Calculated properties

TiN thermal ALD with alternating Ti(C6H6)2 and N2H4 pulses, Ti(C6H6)2 first, on TiN(100) with mixed N–Ti termination, doses: 10 Pa for 2 s then 100 Pa for 10 s, with 5 s purges | a mean-field microkinetic model on r2SCAN+rVV10//rev-vdW-DF2 (worse than guessing on published processes) (remark: this model missed its lab check; the model lacks some of a nitride's states, so a lack of growth may be false; growth from the precursor alone may be false; the model has no sink for the precursor's carbon, so any that stays limits growth; self-limited growth) | net growth per cycle of nitrogen at a deposition temperature of 300 °C 0.22 atoms/nm² | net growth per cycle of titanium at a deposition temperature of 300 °C 0.22 atoms/nm² | net growth per cycle of nitrogen at a deposition temperature of 400 °C 1.4 atoms/nm² | net growth per cycle of titanium at a deposition temperature of 400 °C 1.4 atoms/nm²